First-principles data

Calculations on a Cl interstitial defect (Cl_i) in GaAs (charge state +1, free-carrier scattering neglected, defect concentration 1 × 10²⁰ cm⁻³) with r²SCAN + T-matrix and Boltzmann transport (remark: this method missed its lab check on dopants that give free carriers; the defect's scattering is probably a little low; rough, as an atom is too loosely held to be harmonic) yield a κ_L at 200 K of 30.9 W/mK, a κ_L at 400 K of 18.1 W/mK and a κ_L at 600 K of 12.9 W/mK.

Calculations on C on O's site in β-Ga2O3 (C2/m) (threefold (two tetrahedral Ga neighbors) O site, charge -1, 1 unpaired electron, no free-carrier scattering, 1e20 defects/cm³, averaged over directions) with r²SCAN + T-matrix and Boltzmann transport (remark: this method missed its lab check on dopants that give free carriers; the defect's scattering is probably a little low; leaves out scattering by the defect's spin or reorientation) yield a κ_L at 200 K of 29.0 W/mK, a κ_L at 400 K of 12.8 W/mK and a κ_L at 600 K of 8.36 W/mK.

Calculations on vanadium substituting for Si in β-Si3N4 (q = +1, defect density 1×10²⁰ cm⁻³, without phonon-carrier scattering, orientational average) with PBEsol (partly with r²SCAN force constants) + T-matrix and Boltzmann transport (remark: the same calculation in r2SCAN missed its lab check on dopants that give free carriers; the defect's scattering is probably a little low; this method makes the pure crystal's conductivity far too high) yield a κ_L at 200 K of 146 W/mK, a κ_L at 400 K of 75.3 W/mK and a κ_L at 600 K of 51.0 W/mK.

With HSE06 (partly with r²SCAN force constants) + T-matrix and Boltzmann transport, we obtain for substitutional W (W_C) in diamond (C) (defect charge -1, spin moment 1 μ_B, 1×10²⁰ defects per cm³, phonon-electron scattering not included) (remark: the same calculation in r2SCAN missed its lab check on dopants that give free carriers; leaves out scattering by the defect's spin or reorientation; rough, as its electronic state depends on the k-points; the force constants are rough) a κ_L at 200 K of 451 W/mK, a κ_L at 400 K of 408 W/mK and a κ_L at 600 K of 390 W/mK.

With r²SCAN + T-matrix and Boltzmann transport, we obtain for Ce substituting for Ga (Ce_Ga) in GaInZnO4 (#160) (orientationally averaged, ordered configuration, 1×10²⁰ cm⁻³ defects in the +1 charge state, without scattering by free carriers) (remark: this method missed its lab check on dopants that give free carriers; the defect's scattering is probably a little low; the real, disordered material conducts heat much less well) a κ_L at 200 K of 30.0 W/mK, a κ_L at 400 K of 13.9 W/mK and a κ_L at 600 K of 9.13 W/mK.

With PBEsol (partly with r²SCAN force constants) + T-matrix and Boltzmann transport, we obtain for Ce substituting for Zn (Ce_Zn) in ZnO (q = +2, defect density 1×10²⁰ cm⁻³, without phonon-carrier scattering, orientational average) (remark: the same calculation in r2SCAN missed its lab check on dopants that give free carriers; the defect's scattering is probably a little low) a κ_L at 200 K of 29.3 W/mK, a κ_L at 400 K of 17.3 W/mK and a κ_L at 600 K of 12.1 W/mK.

With r²SCAN + T-matrix and Boltzmann transport, we obtain for substitutional W (W_Si) in Si (defect charge -1, spin moment 1 μ_B, 1×10²⁰ defects per cm³, phonon-electron scattering not included) (remark: this method missed its lab check on dopants that give free carriers; leaves out scattering by the defect's spin or reorientation; sensitive to a small gap between the defect's levels) a κ_L at 200 K of 71.0 W/mK, a κ_L at 400 K of 45.1 W/mK and a κ_L at 600 K of 33.9 W/mK.

Calculations on N substituting for Te (N_Te) in ZnTe (charge state -1, free-carrier scattering neglected, defect concentration 1 × 10²⁰ cm⁻³) with HSE06 (partly with r²SCAN force constants) + T-matrix and Boltzmann transport (remark: the same calculation in r2SCAN missed its lab check on dopants that give free carriers; the defect's scattering is probably a little low) yield a κ_L at 200 K of 17.4 W/mK, a κ_L at 400 K of 9.43 W/mK and a κ_L at 600 K of 6.19 W/mK.

Calculations on interstitial Fe in monoclinic HfO2 (P21/c) (charge +2, 2 unpaired electrons, no free-carrier scattering, 1e20 defects/cm³, averaged over directions) with r²SCAN + T-matrix and Boltzmann transport (remark: this method missed its lab check on dopants that give free carriers; the defect's scattering is probably a little low; leaves out scattering by the defect's spin or reorientation; the host's anharmonic force constants fit less well than usual) yield a κ_L at 200 K of 16.4 W/mK, a κ_L at 400 K of 8.40 W/mK and a κ_L at 600 K of 5.85 W/mK.

With PBEsol (partly with r²SCAN force constants) + T-matrix and Boltzmann transport, we obtain for a Ni interstitial defect (Ni_i) in zinc-blende SiC (defect charge +1, spin moment 1 μ_B, 1×10²⁰ defects per cm³, phonon-electron scattering not included) (remark: the same calculation in r2SCAN missed its lab check on dopants that give free carriers; the defect's scattering is probably a little low; leaves out scattering by the defect's spin or reorientation; may not be converged in the phonon mesh; sensitive to a small gap between the defect's levels) a κ_L at 200 K of 259 W/mK, a κ_L at 400 K of 152 W/mK and a κ_L at 600 K of 110 W/mK.

Calculations on Ti substituting for Al (Ti_Al) in AlSb (charge state -1, 2 unpaired electrons, free-carrier scattering neglected, defect concentration 1 × 10²⁰ cm⁻³) with r²SCAN + T-matrix and Boltzmann transport (remark: this method missed its lab check on dopants that give free carriers; the defect's scattering is probably a little low; leaves out scattering by the defect's spin or reorientation) yield a κ_L at 200 K of 42.3 W/mK, a κ_L at 400 K of 24.3 W/mK and a κ_L at 600 K of 16.9 W/mK.

With r²SCAN + T-matrix and Boltzmann transport, we obtain for an As interstitial defect (As_i) in GaN (q = +3, defect density 1×10²⁰ cm⁻³, without phonon-carrier scattering, orientational average) (remark: this method missed its lab check on dopants that give free carriers; the defect's scattering is probably a little low) a κ_L at 200 K of 90.5 W/mK, a κ_L at 400 K of 55.7 W/mK and a κ_L at 600 K of 43.2 W/mK.

With PBEsol (partly with r²SCAN force constants) + T-matrix and Boltzmann transport, we obtain for Be on In's site in bixbyite In2O3 (Ia-3) (C2-symmetric In site, charge +3, Be relaxed off the site, no free-carrier scattering, 1e20 defects/cm³) (remark: the same calculation in r2SCAN missed its lab check on dopants that give free carriers; the defect's scattering is probably a little low) a κ_L at 200 K of 14.4 W/mK, a κ_L at 400 K of 7.46 W/mK and a κ_L at 600 K of 5.29 W/mK.

Calculations on As substituting for O (As_O) in rutile SnO2 (q = +3, As relaxed into a vacancy–As_i-like complex, phonon–electron scattering omitted, n_def = 1 × 10^20 cm^-3, directional avg.) with r²SCAN + T-matrix and Boltzmann transport (remark: this method missed its lab check on dopants that give free carriers; the defect's scattering is probably a little low) yield a κ_L at 200 K of 28.3 W/mK, a κ_L at 400 K of 17.4 W/mK and a κ_L at 600 K of 13.0 W/mK.